First-principles data

compound, symmetry, system, functional, remark, result
"a-HfO₂ with each replaced O exchanged for 2 F, 2.5 per nm², starting from the bare surface", -, "recoil ejection of HfF from the surface, single trajectory, 17.18 eV kick to the whole HfF group along the outward normal (2 Hf-O and 2 Hf-F surface bonds, Hf 1.83 Å below the topmost atom), 1.19 nm² cell at 0 K, fragment taken as the kicked atoms with the ligands they carried, less any lost on the way", r²SCAN molecular dynamics, a learned potential made the glass, Δz(t = 144.86 fs) of the outgoing fragment 3.51 Å; Δz(t = 177.14 fs) of the outgoing fragment 4.02 Å
oxidative addition RhCl(CO)(g) + SiHCl₃(g) → RhH(SiCl₃)Cl(CO)(g), -, -, CCSD(T)//ωB97X-D3(BJ), the same calculation in ωB97M-V missed its lab check on transition metals' reaction enthalpies, ΔHr(T = 298 K) -195.4 kJ mol⁻¹
the reaction Sc(Me-amd)Cp2* → Sc(cyclo[CCHCHCHCH])(Me-amd)(Cp)* + H* on Al/Sc-terminated Al3Sc(111) precovered with 10.3 Sc per nm², -, "2.03 nm² cell, Me-amd: N,N'-dimethylacetamidinate", harmonic transition-state theory on rev-vdW-DF2, "this method missed its lab check on clean surfaces' barriers; the barrier may be far too high, as the path may not begin at the reactant's lowest pose; the surface itself rearranges; the program warned about an electronic state; the barrier may be far too high, as the top wasn't joined to the reactant; no saddle, as the path falls straight to the products; may be too fast, as any rise to the separated fragments isn't counted", "log10 γ at 300 °C, γ = reaction probability per gas-surface collision 0.0"
α-Al₂O₃, R-3c, "Ga_Al-V_O complex, charge -1, spin 1/2, about C1 symmetry, nucleus: O with 4 Al at 1.83 to 2.00 Å, 2.9 Å from the atom with the most spin", DD-PBE0 on HSE06 geometries, -, a_iso(¹⁷O) -38.4 MHz; A_dip(¹⁷O) (A∥ = A_iso + 2A_dip) -4.08 MHz; eQV_zz/h at the ¹⁷O nucleus 2.27 MHz; spin density integrated over the atom's Voronoi cell 0.032 electrons